Simulation summary

a mean-field microkinetic model on optB88-vdW//rev-vdW-DF2 (worse than guessing on published processes) predicts that the MoF5/SiH3CH3 thermal ALD process for MoSi2 on Si-terminated hexagonal MoSi2(10-11) (doses: 10 Pa for 2 s then 100 Pa for 10 s, with 5 s purges) (remark: this model missed its lab check; saturation is unsure, as dense layers rebuild the surface; self-limited growth, off the film's composition, with solid C favoured; the outcome rests on a by-product's vapour pressure, which is very unsure) has a net number of Mo atoms deposited per unit area per cycle at 200 °C of 2.7 atoms/nm² and a net number of Si atoms deposited per unit area per cycle at 200 °C of 0.95 atoms/nm².